## hydrogen-terminated Si₀.₅Ge₀.₅ (100) in the 2×1 reconstruction with singly capped dimer atoms, recoil ejection of Ge from the surface, kick along the outward normal to the Ge atom, which has 3 Ge-Ge and 1 Ge-Si bonds to the surface and lies 2.66 Å below the highest atom, 1.22 nm² cell at 0 K, one trajectory after a recoil of 11.21 eV
r2SCAN molecular dynamics results
perpendicular kinetic energy E⊥ of Ge at 9.7 fs: 9.95 eV
perpendicular kinetic energy E⊥ of Ge at 20.75 fs: 7.75 eV
perpendicular kinetic energy E⊥ of Ge at 32.67 fs: 6.48 eV
perpendicular kinetic energy E⊥ of Ge at 43.49 fs: 5.85 eV
perpendicular kinetic energy E⊥ of Ge at 56.69 fs: 5.22 eV
perpendicular kinetic energy E⊥ of Ge at 72.09 fs: 4.37 eV